DFT results

crystal	system	functional	remark	result
bare CoSi2(111), ending in a Si-Co-Si trilayer	surface Si atom (bonded to 3 Co, and to N and Si of the adsorbate; 0.2 Å above the adsorbate-free surface's top heavy atom) beside reacted SiH3(NiPr2) (split into C6H16NSi (on Co and Si) and H (on Co and Si)), coverage 0.91 per nm²	r2SCAN ΔSCF on r2SCAN+rVV10 geometries	its lab check passed, but had no case like this; other products may be lower	Si 2p3/2 core-electron binding energy (CEBE) from E$_{F}$ on a scale anchored to one measured line 99.37 eV; Si 2p3/2 relative binding energy (substrate line set to zero) -0.02 eV; Si 2p3/2 initial-state shift vs. the substrate line 0.16 eV; core-hole screening contribution to the Si 2p3/2 BE shift relative to the substrate signal -0.18 eV
clean Ir(111)	Si atom (in SiH; bonded to H, and to 3 Ir of the surface) of reacted SiH2 (split into SiH (on Ir) and H (on Ir)), coverage 0.98 per nm²	PBEsol ΔSCF on r2SCAN+rVV10 geometries	its lab check passed, but had no case like this; other products may be lower	Si 2p3/2 core-electron binding energy (CEBE) from E$_{F}$ on a scale anchored to one measured line 99.60 eV
Si(100)-2×1 surface saturated with H–Si–Si–OH dimers, all oriented the same way within a row	surface Si atom (bonded to 3 Si, and to N of the adsorbate; 2.8 Å below the adsorbate-free surface's top heavy atom) beside reacted NF3 (split into N (on Si) and 3 × F (on Si)), coverage 0.85 per nm²	PBEsol ΔSCF on r2SCAN+rVV10 geometries	other products may be lower	binding energy E$_{b}$ of the silicon 2p3/2 level with respect to the vacuum level of the surface without adsorbates (calibrated to one measured line) 104.32 eV; Si 2p3/2 relative binding energy (substrate line set to zero) 0.61 eV
clean (010)-oriented NiSi surface (Pnma convention, b shorter than a and c)	surface Si atom (bonded to 4 Ni and Si, and to C of the adsorbate; 0.2 Å above the adsorbate-free surface's top heavy atom) beside reacted Pt(MeCp)Me3 (split into C8H13Pt (on Si) and CH3 (on Si)), coverage 0.89 per nm²	r2SCAN ΔSCF on r2SCAN+rVV10 geometries	its lab check passed, but had no case like this; the thin slab distorts; the surface is metastable, as it has a lower form; other products may be lower	Si 2p3/2 core-electron binding energy (CEBE) from E$_{F}$ on a scale anchored to one measured line 99.25 eV; Si 2p3/2 relative binding energy (substrate line set to zero) -0.32 eV; Si 2p3/2 initial-state shift vs. the substrate line -0.43 eV; core-hole screening contribution to the Si 2p3/2 BE shift relative to the substrate signal 0.11 eV
a-Si$_{3}$N$_{4}$ with 4.3 NH$_{2}$/nm² and 4.3 NH/nm²	surface Si atom (bonded to 4 N; 3.6 Å below the adsorbate-free surface's top heavy atom) beside intact adsorbed Ti(NMe2)4, coverage 0.86 per nm²	HSE06 ΔSCF on r2SCAN+rVV10 geometries	its lab check passed, but had no case like this; one small patch, and a learned potential made the glass; the surface is metastable, as it has a lower form; partly dissociated, with a bond stretched by over 18%; a bond of the surface opens	binding energy E$_{b}$ of the silicon 2p3/2 level with respect to the vacuum level of the surface without adsorbates (calibrated to one measured line) 105.39 eV; Si 2p3/2 relative binding energy (substrate line set to zero) 0.12 eV
a-Al$_{2}$O$_{3}$ (7.2 OH/nm²)	Si atom (bonded to 4 I, and to O of the surface) of intact adsorbed SiI4, coverage 0.90 per nm²	r2SCAN ΔSCF on r2SCAN+rVV10 geometries	its lab check passed, but had no case like this; one small patch, and a learned potential made the glass; the surface is metastable, as it has a lower form; at best metastable, as a reacted form is lower	binding energy E$_{b}$ of the silicon 2p3/2 level with respect to the vacuum level of the surface without adsorbates (calibrated to one measured line) 107.10 eV
bare C54-TiSi2(001)	surface Si atom (bonded to 4 Ti and Si, and to Ru of the adsorbate; 0.1 Å above the adsorbate-free surface's top heavy atom) beside intact adsorbed RuCp2, coverage 0.64 per nm²	RPBE ΔSCF on r2SCAN+rVV10 geometries	its lab check passed, but had no case like this; the thin slab distorts; the surface is metastable, as it has a lower form; partly dissociated, with a bond stretched by over 18%	Si 2p3/2 core-electron binding energy (CEBE) from E$_{F}$ on a scale anchored to one measured line 99.27 eV; Si 2p3/2 relative binding energy (substrate line set to zero) 0.19 eV
bare Mo(110)	Si atom (in C5H13O2Si; bonded to 2 O and C, and to 2 Mo of the surface) of reacted Si(nPr)(OMe)3 (split into C5H13O2Si (on Mo) and CH3O (on Mo)), coverage 0.65 per nm²	RPBE ΔSCF on r2SCAN+rVV10 geometries	its lab check passed, but had no case like this; other products may be lower	Si 2p3/2 core-electron binding energy (CEBE) from E$_{F}$ on a scale anchored to one measured line 100.84 eV
α-cristobalite SiO$_{2}$(101) surface with 4.9 single silanol groups per nm²	surface Si atom (bonded to 3 O, and to F of the adsorbate; 1.8 Å below the adsorbate-free surface's top heavy atom) beside reacted XeF2 (split into FHOXe (with OH from the slab, with no bond to the surface) and F (on Si)), coverage 0.61 per nm²	r2SCAN ΔSCF on r2SCAN+rVV10 geometries	its lab check passed, but had no case like this; other products may be lower	binding energy E$_{b}$ of the silicon 2p3/2 level with respect to the vacuum level of the surface without adsorbates (calibrated to one measured line) 109.10 eV; Si 2p3/2 relative binding energy (substrate line set to zero) 0.45 eV; Si 2p3/2 initial-state shift vs. the substrate line 0.26 eV; core-hole screening contribution to the Si 2p3/2 BE shift relative to the substrate signal 0.19 eV
bare Ru(0001)	Si atom (bonded to H, and to 3 Ru of the surface) of intact adsorbed SiH2, coverage 0.99 per nm²	RPBE ΔSCF on r2SCAN+rVV10 geometries	its lab check passed, but had no case like this; partly dissociated, with a bond stretched by over 18%; at best metastable, as a reacted form is lower	Si 2p3/2 core-electron binding energy (CEBE) from E$_{F}$ on a scale anchored to one measured line 99.25 eV
bare Si$_{0.5}$Ge$_{0.5}$(100) in the p(2×2) buckled-dimer reconstruction	Si atom (in Cl2HSi; bonded to H and 2 Cl, and to Ge of the surface) of reacted SiHCl3 (split into Cl2HSi (on Ge) and Cl (on Si)), coverage 0.82 per nm²	PBEsol ΔSCF on r2SCAN+rVV10 geometries	its lab check passed, but had no case like this; one random arrangement of the alloy; other products may be lower	binding energy E$_{b}$ of the silicon 2p3/2 level with respect to the vacuum level of the surface without adsorbates (calibrated to one measured line) 106.55 eV; Si 2p3/2 relative binding energy (substrate line set to zero) 2.25 eV
hydroxylated monoclinic ZrO$_{2}$($\bar{1}$11) surface (4.5 bridging OH/nm²)	Si atom (in Cl2HSi; bonded to H and 2 Cl, and to 2 O of the surface) of reacted SiHCl3 (split into Cl2HSi (on O and Zr) and Cl (on Zr)), coverage 0.75 per nm²	r2SCAN ΔSCF on r2SCAN+rVV10 geometries	its lab check passed, but had no case like this; other products may be lower	binding energy E$_{b}$ of the silicon 2p3/2 level with respect to the vacuum level of the surface without adsorbates (calibrated to one measured line) 107.05 eV
aminated monoclinic HfO2(001), with 3.8 bridging NH2 and 3.8 bridging OH per nm²	Si atom (in C3H9Si; bonded to 3 C, and to N of the surface) of the adsorbed product of the step N-H* + SiMe3(NMe2) → N-SiMe3* + HNMe2, coverage 0.95 per nm²	r2SCAN ΔSCF on r2SCAN+rVV10 geometries	its lab check passed, but had no case like this; the surface is metastable, as it has a lower form; the product may have lower forms	binding energy E$_{b}$ of the silicon 2p3/2 level with respect to the vacuum level of the surface without adsorbates (calibrated to one measured line) 104.71 eV
pristine RuAl(110)	Si atom (in SiH; bonded to H, and to 2 Ru of the surface) of reacted SiH3Cl (split into SiH (on Ru), 2 × H (on Ru) and Cl (on Al and Ru)), coverage 1.00 per nm²	r2SCAN ΔSCF on r2SCAN+rVV10 geometries	its lab check passed, but had no case like this; other products may be lower	Si 2p3/2 core-electron binding energy (CEBE) from E$_{F}$ on a scale anchored to one measured line 99.16 eV